| Compound | Method | Remark | Result |
|---|---|---|---|
| CH2CH adsorbed on Ni/Si-terminated NiSi(010) (axes b < a < c) | rev-vdW-DF2 | - | shortest bond from adsorbate C to surface Si 1.88 Å; shortest bond from adsorbate C to surface Ni 2.27 Å; longest C-H bond length within the adsorbate 1.11 Å; C-C bond length within the adsorbate 1.51 Å |
| CH2CHCHC* on Si-terminated C54-TiSi2(111) | rev-vdW-DF2 | the surface itself rearranges | shortest bond from adsorbate C to surface Si 1.83 Å; shortest bond from adsorbate C to surface Ti 2.23 Å; longest C-C bond length within the adsorbate 1.50 Å; longest C-H bond length within the adsorbate 1.11 Å |